Ta4AlC2S (space group P-6m2) / DFT-r2SCAN / optical absorption per unit volume of a small spherical particle in water between 400 and 700 nm: 16 μm²/μm³ / optical absorption per unit volume of a small spherical particle in water between 700 and 1350 nm: 4.8 μm²/μm³
rhombohedral Cs2LiRh3F12 (space group R-3m, no. 166) / DFT-r2SCAN / Rh–F nearest-neighbor distance: 1.96 angstrom / Li–F nearest-neighbor distance: 2.02 angstrom / Cs–F nearest-neighbor distance: 3.05 angstrom
Ag5Ga4 (space group Immm) / DFT-r2SCAN / mean atoms-in-molecules (AIM) basin volume for Ag: 17.8 Å³ / mean atoms-in-molecules (AIM) basin volume for Ga: 16.1 Å³
triclinic AgMg2WO6 (space group P1, no. 1) / DFT-r2SCAN / elastic stiffness constant C44: 41.3 GPa / elastic stiffness constant C55: 56.1 GPa / elastic stiffness constant C66: 63.3 GPa / elastic stiffness constant C14: -2.2 GPa / elastic stiffness constant C15: -11.7 GPa / elastic stiffness constant C16: 11.1 GPa
orthorhombic Ca4ZnAl3 (space group Pmm2, no. 25) / DFT-r2SCAN / Ca 3d partial density of states at the Fermi level per eV per Ca atom: 0.42 / Zn 3d partial density of states at the Fermi level per eV per Zn atom: 0.006 / Al 3p partial density of states at the Fermi level per eV per Al atom: 0.48
monoclinic LaRh4O8 (space group C2/m, no. 12) / DFT-HSE06 / calculated band gap: 0.64 eV
orthorhombic SrAgSn3 (space group Cmcm, no. 63) / DFT-r2SCAN / optical absorption per unit volume of a small spherical particle in water between 400 and 700 nm: 14 μm²/μm³ / optical absorption per unit volume of a small spherical particle in water between 700 and 1350 nm: 4.5 μm²/μm³
TiNi2Ru (space group P4/mmm) / DFT-r2SCAN / product of resistivity and electron mean free path along the least favourable axis: 10.8 ×10⁻¹⁶ Ω m² / spin polarization P of the electric current: -16 %
orthorhombic K2CoTiS4 (space group Fddd, no. 70) / r²SCAN+rVV10 shifted to the HSE06 gap / refractive index along the a axis at 589 nm: 2.52 / refractive index n along [010] at λ = 589 nm: 2.12 / real part of the refractive index for E ∥ c at 589 nm: 2.06
RbLiPaBr6 (space group P-31c) / r²SCAN+rVV10 / Li–Br nearest-neighbor distance: 2.75 angstrom / Pa–Br nearest-neighbor distance: 2.81 angstrom / Rb–Br nearest-neighbor distance: 3.36 angstrom
post-perovskite CaRhO3 / DFT-r2SCAN / elastic stiffness constant C44: 70.9 GPa / elastic stiffness constant C55: 68.4 GPa / elastic stiffness constant C66: 86.6 GPa
rhombohedral RbAg2Zn2Br7 (space group R32, no. 155) / r²SCAN+rVV10 / CBM effective mass: 0.39 m0
orthorhombic ScRuSi2 (space group Pnma, no. 62) / DFT-r2SCAN / optical absorption per unit volume of a small spherical particle in water between 400 and 700 nm: 11 μm²/μm³ / optical absorption per unit volume of a small spherical particle in water between 700 and 1350 nm: 4.7 μm²/μm³
tetragonal Fr4Ca3Br10 (space group I4/mmm, no. 139) / DFT-HSE06 / calculated direct gap Eg^dir: 5.56 eV / calculated Eg (with SOC): 5.29 eV / calculated SOC-corrected minimum direct gap: 5.34 eV
cubic MgHfAgAu (space group F-43m, no. 216) / DFT-r2SCAN / Hf–Ag nearest-neighbor distance: 2.88 angstrom / Hf–Au nearest-neighbor distance: 2.88 angstrom / Mg–Ag nearest-neighbor distance: 2.88 angstrom
Ba2DyCu3O7 (space group Pmmm) / DFT-r2SCAN (remark: metallic, and in good metals electrons carry most of the heat) / Pugh's ratio B/G: 1.93 / compressional wave velocity: 5.49 km/s / vt: 3.04 km/s / Debye sound velocity vD: 3.39 km/s / Debye temperature: 426 K / minimum lattice contribution to the thermal conductivity: 1.2 W m⁻¹ K⁻¹